Calculated properties

At the PBEsol level, the W_Cr defect (site 2 of 2) in MoCr3B4 (No. 38) (11.1% W doping) shows a DOS within ~0.4 eV of E_F of 0.622 states/eV per atom.
At the rev-vdW-DF2 level, NaLiCl2 (No. 123) (remark: doubtful: the cell and its end members may not have kept one structure) shows an enthalpy of mixing ΔH_mix from the Fm-3m end members NaCl and LiCl of 37.92 meV atom⁻¹.
According to r2SCAN+D4, the S_N defect (site 1 of 4) in α-Si3N4 (1 in every 16 substituted) (remark: doubtful: it includes the strain energy of another functional's geometry) has a substitution energy E_sub of 5.95 eV.
According to HSE06, a sheet of InSb3Se4Te2 (remark: doubtful) has an ionization potential of 5.65 eV.
At the r2SCAN level, Zn5CdW2N8 (No. 1) shows a density ρ of 7.495 g/cm^3, a mean nearest-neighbor separation of 1.946 angstrom, a cell parameter a of 5.392 angstrom, a lattice constant b of 5.732 angstrom, a lattice parameter c of 6.589 angstrom and an average distance from Zn to its 4 nearest neighbors of 2.046 angstrom.
At the r2SCAN level, Pt substituting for Ir in Mo3Ir (Pm-3n) (25% Pt) shows a DOS within ~0.4 eV of E_F of 1.040 states/eV per atom.
According to revPBE, the Pb_Sb defect (6-fold site) in GeSb4Te4 (No. 164) (1 in every 16 substituted) (remark: doubtful: it includes the strain energy of another functional's geometry) has a substitution energy E_sub of -0.75 eV.
At the PET-OMat-S (machine-learned potential) level, the (11-20) surface of In2Ga3P5 (R3m) (7.9 Å film) shows a surface energy of 0.60 J/m^2.